Computed values

[RPBE] HfNiSi [F-43m], (110) surface, 4.0 Å film (remark: doubtful: it includes the strain energy of another functional's geometry): γ_surf = 1.98 J m-2
[PBE+D3] orthorhombic GaAl2Sb2As(100) surface [Imm2], film 4.3 angstroms in thickness (remark: doubtful: it includes the strain energy of another functional's geometry): γ_surf = 0.62 J m-2
[PBEsol] orthorhombic NbWSi4(100) surface [Cmmm], film 6.8 angstroms in thickness: N(E) within ~0.2 eV of E_F = 0.795 states/eV per atom
[PET-MAD-S 1.6 (machine-learned potential)] Cu2Zn [C2/m], (100) surface, 7.9 Å film: γ_surf = 1.61 J m-2